{"compound": "Ta3SrO8", "space_group": "Amm2", "method": "DFT-r2SCAN", "enthalpy of formation [eV per atom]": -3.12}
{"compound": "HfTa4WAs6", "space_group": "P3m1", "method": "DFT-r2SCAN", "enthalpy of formation [eV per atom]": -0.59}